Calculated properties

Formula & System & Functional & Result \\
\hline
gaseous BiO⁺ & singlet, cation of: bismuth monoxide & ωB97X-D3(BJ) & Hirshfeld charge on Bi 1.26 e; Hirshfeld charge on O -0.26 e \\
gaseous Bi(OH)2⁺ & singlet, cation of: dihydroxobismuth & ωB97X-D3(BJ) & Hirshfeld charge on Bi 1.15 e; lowest Hirshfeld group charge among the hydroxyl ligands -0.08 e; max. Hirshfeld charge per OH ligand -0.06 e \\